mTASK run on MgCdZnTe3 (Imm2), (010) surface, 4.5 Å film finished: EA = 2.33 eV
HSE06 run on (010) monoclinic BaLaCuS₃ surface (P2₁/m), thickness t = 8.1 Å finished: EA = 2.32 eV
TPSS run on trigonal BiSeBr (P3m1), 2D slab, thickness of 4 layers (remark: doubtful) finished: EA = 4.53 eV
HSE06 run on (010) monoclinic CsAuTe₂Se surface (C2/c), thickness t = 13.2 Å finished: EA = 2.86 eV
r2SCAN run on SbSeCl, S replacing Se in a sheet, sublattice concentration 1/10 finished: EA = 4.73 eV
LDA run on NaScS2 (R-3m), (11-20) surface, 7.4 Å film finished: EA = 3.45 eV
HSE03 run on (010) monoclinic Ba₃Zn₂P₄ surface (C2/m), thickness t = 4.3 Å finished: EA = 1.79 eV
r2SCAN+rVV10 run on (100) orthorhombic CoVO₄ surface (Cmcm), thickness t = 8.1 Å finished: EA = 6.05 eV
MS1 run on GeP (R-3m), sheet, 4 layers finished: EA = 4.61 eV
r2SCAN+D3(BJ)-ATM run on AgBiOSe (P4/nmm), (101) surface, 11.0 Å film finished: EA = 4.51 eV
r2SCAN+rVV10 run on InCrS3, neutral In vacancy in a sheet, 20-atom cell (remark: doubtful) finished: EA = 6.44 eV
PBEsol run on (100) tetragonal RbLiWO₄ surface (I-4), thickness t = 5.8 Å finished: EA = 1.67 eV
HISS run on Pb₄CdTe₅, (100)-oriented film, approximately 8 Å thick, {322} in cubic notation, with sulfur replacing the outermost tellurium finished: EA = 4.01 eV
PBEsol+D3(BJ) run on CaTlTeI, Br substituting for I in a sheet, 1 in 9 (remark: doubtful) finished: EA = 3.60 eV
HSE06 run on (100) orthorhombic FrNa₂P surface (Pmmn), thickness t = 7.4 Å finished: EA = 2.60 eV
r2SCAN run on (001) orthorhombic AgCuF₃ surface (Pnma), thickness t = 8.3 Å (remark: doubtful) finished: EA = 6.06 eV
TM run on (100) tetragonal Li₂TlAsS₄ surface (I-42m), thickness t = 9.9 Å finished: EA = 4.02 eV
SCAN+rVV10 run on MgSn₃O₄, 2D slab finished: EA = 2.74 eV
LDA run on (110) orthorhombic GaTaO₄ surface (Pnc2), thickness t = 8.5 Å finished: EA = 5.29 eV
PBEsol run on (11-20) rhombohedral RbNaTlBi surface (R3m), thickness t = 5.3 Å finished: EA = 1.82 eV
r2SCAN+rVV10 run on orthorhombic CoTeMoO₆ (P2₁2₁2), 2D slab, 1 ML (remark: not the ground state) finished: EA = 4.84 eV
v2-sregTM run on (100) tetragonal ordered In₀.₆Ga₀.₄P surface (I-4m2), thickness t = 8.0 Å finished: EA = 4.03 eV
HSE06 run on (010) orthorhombic Sr₂SiO₄ surface (Fddd), thickness t = 5.1 Å finished: EA = 1.97 eV
HSE06 run on AgCu2PSe4 (I-42m), (100) surface, 14.3 Å film finished: EA = 4.21 eV